{"formula": "W(110) surface covered by half a monolayer of oxygen on triply coordinated sites in a (2×1) pattern", "case": "inhibitor layer of butanethiol (bound by BuSH → C4H9S* + ½ H2), cell footprint 1.70 nm²", "xc": "rev-vdW-DF2//r2SCAN+rVV10", "remark": "r2SCAN+rVV10 missed its lab check on layers' densities and losses", "saturation coverage (until sites run out or further molecules gain over 1.3 eV less than the first) [molecules per nm²]": 5.3}
{"formula": "a-HfO2 slab with 6.7 surface OH per nm²", "case": "(cyclopentadienyl)tris(dimethylamido)zirconium adsorbed on a full inhibitor layer of (dimethylamino)trimethylsilane (bound by SiMe3(NMe2) + H* → SiC3H9* + C2H7N; 2.5 per nm²), less one molecule per cell,, cell footprint 1.19 nm²", "xc": "HSE06-D3(BJ)//r2SCAN+rVV10", "remark": "not checked against measurements; one patch of a glass that a learned potential made", "molecular adsorption energy (negative if bound) [eV]": -1.31}
{"formula": "bare TiN(100)", "case": "reaction [CH3S]* + Mo(CO)6 → [CH3S]Mo(CO)5* + CO at a full inhibitor layer of methanethiol (bound by MeSH → CH3S* + ½ H2; 6.2 per nm²), 1.78 nm² cell, gas at 10 Pa", "xc": "transition-state theory on optB88-vdW//r2SCAN+rVV10", "remark": "not checked against measurements; from a constrained structure, not a true saddle; with estimated vibrations", "log10 of the net rate per site in s⁻¹, ignoring competing reactions (150 °C)": -15.2, "log10 of the net rate per site in s⁻¹, ignoring competing reactions (250 °C)": -12.7, "log10 of the net rate per site in s⁻¹, ignoring competing reactions (350 °C)": -11.0}
{"formula": "a-SiO2 slab with 4.1 surface OH per nm²", "case": "reaction O-H* + RuCpEt(CO)2 → O-RuEt(CO)2* + CpH (RuCpEt(CO)2 = dicarbonyl(cyclopentadienyl)(ethyl)ruthenium) at a full inhibitor layer of acetic acid (bound by AcOH + OH* → C2H3O2* + H2O; 3.4 per nm²), less one molecule per cell,, surface cell area 1.45 nm², p = 10 Pa", "xc": "transition-state theory on optB88-vdW//r2SCAN+rVV10", "remark": "not checked against measurements; one patch of a glass that a learned potential made; the slab has a lower form; with estimated vibrations", "Arrhenius activation energy of the reaction from the adsorbed state (250 °C) [eV]": 1.24, "log10 of the rate constant of the reaction from the adsorbed state in s⁻¹ (250 °C)": 0.3, "log10 of the reverse rate constant in s⁻¹ (250 °C)": 6.9, "Arrhenius activation energy of desorption of the gaseous product (250 °C) [eV]": 0.96, "log10 of the rate constant of desorption of the gaseous product in s⁻¹ (250 °C)": 7.4, "log10 of the reaction probability per collision (250 °C)": -10.0}
{"formula": "Ru (10-10), bare", "case": "reaction [C6H5N]H* + MoO2Cl2 → [C6H5N]MoOCl2(OH)* at a full inhibitor layer of aniline (bound by aniline → C6H6N* + ½ H2; 3.3 per nm²), surface cell area 0.92 nm², p = 10 Pa", "xc": "transition-state theory on optB88-vdW//r2SCAN+rVV10", "remark": "not checked against measurements; an unconfirmed saddle; its electronic state is in doubt; r2SCAN+rVV10's magnetism here may be an artefact; with estimated vibrations", "log10 of the rate constant of the reaction from the adsorbed state in s⁻¹ (400 °C)": 2.6}
{"formula": "bare Cu(111)", "case": "reaction Ru(chd)(CO)3 → Ru(CO)3* + chd* (Ru(chd)(CO)3 = tricarbonyl(1,3-cyclohexadiene)ruthenium) at a full inhibitor layer of acetylacetone (enol) (bound by Hacac → C5H7O2* + ½ H2; 2.7 per nm²), less one molecule per cell,, 1.48 nm² cell", "xc": "rev-vdW-DF2//r2SCAN+rVV10", "remark": "not checked against measurements; a higher saddle may lie on the way; the inhibitors move aside, over an unknown barrier", "transition-state energy (relative to the separated reactants) [eV]": -0.31, "activation barrier (from the adsorbed state) [eV]": 0.45, "shift of the transition-state energy by the inhibitor (inhibited less uninhibited surface, each at its best site) [eV]": 0.21}